Simulation summary

HgCdS2 (I-42d) was studied in DD-r2SCANH with spin-orbit coupling, where its DD-r2SCANH minimum direct gap minus fundamental gap equals 0.00 eV. the (0 1 0) Fe4 Si4 Zr3 surface (Immm, No. 71) was studied in r2SCAN, where its γ_surf equals 2.25 J/m2. Sc5AsSe4 (I4/m) was studied in r2SCAN+rVV10, where its enthalpy of formation equals -1.82 eV per atom. Cu2ZrBr6 (C2/m) was studied in r2SCAN+rVV10, where its volume equals 27.6 Å3/atom. Within r2SCAN, orthorhombic PtSi is found to have a net magnetic moment μ of 0.00 μ_B/atom. Mo1 Pd1 Zr2 (P4/mmm, No. 123) was studied in r2SCAN, where its net magnetic moment μ equals 0.00 μ_B/atom. Within DD-r2SCANH with spin-orbit coupling, Ge1 K2 Se3 (P-1, No. 2) is found to have a computed band gap of 3.43 eV. RhIn3 (P42/mnm) was studied in r2SCAN, where its net magnetic moment μ equals 0.00 μ_B/atom. Within r2SCAN+U, at the ground state's structure, BaGa(BO3)F2 (P63/m) is found to have an estimated energy separation from the Ce³⁺ 5d state to the conduction band minimum of 0.89 eV. A neutral Cl vacancy in Cs2ZrCl6 (Fm-3m) was studied in r2SCAN+rVV10, where its M_tot(with vacancy) − M_tot(pristine) equals 0.97 μ_B. Within r2SCANh, As2 Ba1 Bi1 (C2/m, No. 12) is found to have a density of 6.59 g/cm^3 and an energy relative to competing phases of 32 meV atom⁻¹. the (1 0 0) Li1 Ni1 O4 V1 surface (Imma, No. 74) was studied in r2SCAN, where its γ_surf equals 1.17 J/m2. Be8 Mg7 Nb1 P32 Si16 (I-4, No. 82) was studied in r2SCAN, where its shear modulus μ equals 48 GPa and its Young's modulus equals 121 GPa. Within r2SCAN, Pt3Si4 (C2/m) is found to have a density of 10.35 g/cm^3, an energy relative to competing phases of 53 meV atom⁻¹, a cohesive energy Ec of 5.64 eV per atom and a DOS at the Fermi level of 0.30 per eV per atom. Within r2SCAN+rVV10, Ag16 Al7 Bi1 Ga8 Te32 (I-4, No. 82) is found to have a net magnetic moment μ of 0.00 μ_B/atom. Within r2SCAN, Dy2Ir2Be (C2/c) (remark: 4f moments left out) is found to have a net magnetic moment μ of 0.00 μ_B/atom. Within r2SCAN, Al2 Ir1 Mn1 (P4/mmm, No. 123) is found to have a shear modulus μ of 102 GPa and a Young's modulus of 247 GPa. Au1 In3 Mg6 (P2_1/m, No. 11) was studied in r2SCAN, where its shear modulus μ equals 15 GPa and its Young's modulus equals 42 GPa. Within HSE06+D3, Pb18TiSnO22 (I4) is found to have a net magnetic moment μ of 0.00 μ_B/atom. Within r2SCAN+D4, S3 Ti1 (P2_1/m, No. 11) is found to have a shear modulus μ of 26 GPa and a Young's modulus of 64 GPa. Within r2SCAN+U, Ba1 Co1 O6 Te1 (P312, No. 149) is found to have a net magnetic moment μ of 0.00 μ_B/atom. Co3 Mg4 O32 P8 Sn1 Sr4 (P1, No. 1) was studied in a learned potential, harmonic, on a structure that the potential relaxed and DFT didn't, where its lowest Γ-point optical phonon frequency from a machine-learned potential (negative if imaginary) equals 54 cm-1, its MLIP highest zone-center phonon frequency without the non-analytical correction equals 1179 cm-1, its minimum phonon frequency over cell-doubling q-points with a machine-learned interatomic potential (negative values denote imaginary frequencies) equals 38 cm-1, its most negative phonon frequency (MLIP, 0 if no imaginary modes) equals 0 cm-1, its maximum phonon frequency (machine-learning potential) equals 1186 cm-1 and its first moment of the normalised phonon DOS from a machine-learned potential equals 461 cm-1. Lu1 Ni1 Si2 (Cmcm, No. 63) was studied in r2SCAN, where its net magnetic moment μ equals 0.00 μ_B/atom. Within HSE06, Er1 Rb1 Te4 (P4/nbm, No. 125) (remark: 4f levels left out) is found to have a computed smallest direct gap of 1.60 eV and a bandgap calculated with spin–orbit coupling (SOC) of 0.61 eV.